Calculated properties

With HSE, we obtain for Y₆AsP₄Bi in C2/m (+1.6% [001] uniaxial strain) a density of states within about 0.4 eV of the Fermi energy of 0.079 states/eV per atom. Calculations on Co₁₀WNb in P312 (pressurized to 4.5 GPa) with r²SCAN yield a density of states within about 0.4 eV of the Fermi energy of 0.999 states/eV per atom, a spin polarisation of the electronic states near the Fermi level of -55.70 % and a highest spin magnetic moment among all atomic sites of 1.604 μ_B. Calculations on LiScPdGe in P-43m with r²SCAN yield a density of states within about 0.4 eV of the Fermi energy of 0.441 states/eV per atom. With r²SCAN+D3(BJ), we obtain for C₆H₁₂AgN₂O₈ in P1̄ (pressurized to 8 GPa) (remark: doubtful: the average over energy may be far from the value at the Fermi level itself, and can even change the other way) a density of states within about 0.4 eV of the Fermi energy of 0.096 states/eV per atom. With r²SCAN, we obtain for MnIr₄ in C2/m a density of states within about 0.4 eV of the Fermi energy of 0.800 states/eV per atom and a highest spin magnetic moment among all atomic sites of 3.552 μ_B. Calculations on AuCu5 in Pmmn (+1.5% uniaxial strain along [001]) with TM yield a density of states within about 0.4 eV of the Fermi energy of 0.304 states/eV per atom. With GGA-PBEsol, we obtain for VTa₃O₈ in I4̄2m a density of states within about 0.4 eV of the Fermi energy of 0.426 states/eV per atom, a spin polarisation of the electronic states near the Fermi level of 70.56 % and a highest spin magnetic moment among all atomic sites of 1.995 μ_B. With r²SCAN+D3(BJ), we obtain for Zr₂V₂Se₇Te in Pm (in the Hf₂Zr₂Se₇Te lattice) a density of states within about 0.4 eV of the Fermi energy of 0.487 states/eV per atom, a spin polarisation of the electronic states near the Fermi level of 65.96 % and a highest spin magnetic moment among all atomic sites of 1.577 μ_B. With GGA-PBEsol, we obtain for Fe5B2Ga in I4/mcm a density of states within about 0.4 eV of the Fermi energy of 0.846 states/eV per atom, a spin polarisation of the electronic states near the Fermi level of -42.47 % and a highest spin magnetic moment among all atomic sites of 2.064 μ_B. Calculations on Ti₂ZrHfAs₂ in Cmmm with AM05 yield a density of states within about 0.4 eV of the Fermi energy of 0.591 states/eV per atom. Calculations on Co₂TiZr₂Si₃ in Cmc2₁ ((001) biaxial strain, ε = +2%) with WC yield a density of states within about 0.4 eV of the Fermi energy of 0.804 states/eV per atom. With r²SCAN, we obtain for Al₇Co₂Nb₂Ta in Cm (-1.5% [010] uniaxial strain) a density of states within about 0.4 eV of the Fermi energy of 0.612 states/eV per atom, an E_strained − E_unstrained of 3.412 meV per atom and a stress along the uniaxial loading direction (positive for tension) of -4.802 GPa. Calculations on Bi₂HgAgSr₂ in P3m1 ((0001) plane strained biaxially by +1.5%, remaining dimensions unchanged) with HSE yield a density of states within about 0.4 eV of the Fermi energy of 0.192 states/eV per atom. With r²SCAN, we obtain for Ni₈Fe₂Mn in C2/m (+3.6% strain along [100], no Poisson relaxation) a density of states within about 0.4 eV of the Fermi energy of 0.766 states/eV per atom, a spin polarisation of the electronic states near the Fermi level of -60.91 % and a highest spin magnetic moment among all atomic sites of 3.621 μ_B. With r²SCAN, we obtain for Sn₂InAu₈ in C2/m ((001) biaxial strain, ε = -2.25%) a density of states within about 0.4 eV of the Fermi energy of 0.323 states/eV per atom. Calculations on MoW₂SiC₄ in P3m1 (ordered P3m1 structure with 40% unlike-atom pairs) with HSE yield a density of states within about 0.4 eV of the Fermi energy of 0.453 states/eV per atom. With GGA-PBEsol, we obtain for Ni₆HfGe₆ in P6/mmm ((0001) biaxial strain, ε = +1.5%) a density of states within about 0.4 eV of the Fermi energy of 0.579 states/eV per atom, an E_strained − E_unstrained of 5.409 meV per atom and an average in-plane stress (tensile positive) of 4.438 GPa. Calculations on FeLaO₃ in R3̄c (udud magnetic order) with GGA-PBEsol yield a density of states within about 0.4 eV of the Fermi energy of 0.922 states/eV per atom. Calculations on Zr2Pt3S5Se5 in P3m1 with rev-vdW-DF2 yield a density of states within about 0.4 eV of the Fermi energy of 0.224 states/eV per atom. Calculations on Ru₂SrGeAs in Fmm2 (chemically ordered, I4mm) with vdW-DF3-opt1 yield a density of states within about 0.4 eV of the Fermi energy of 0.487 states/eV per atom. With LDA, we obtain for Mo₆NbTa₅ in Immm a density of states within about 0.4 eV of the Fermi energy of 0.729 states/eV per atom. With r²SCAN, we obtain for Cu₂CaO₃ in Pmmn (+1.5% [100] uniaxial strain) a density of states within about 0.4 eV of the Fermi energy of 0.281 states/eV per atom, an E_strained − E_unstrained of 1.220 meV per atom and a stress along the uniaxial loading direction (positive for tension) of 2.206 GPa. Calculations on Zr2CoSi3 in P63/mmc with GGA-PBEsol yield a density of states within about 0.4 eV of the Fermi energy of 0.502 states/eV per atom. Calculations on ScGe₃BiTe₆ in R3m (pressurized to 4 GPa) with r²SCAN+rVV10 (remark: doubtful: the average over energy may be far from the value at the Fermi level itself, and can even change the other way) yield a density of states within about 0.4 eV of the Fermi energy of 0.291 states/eV per atom.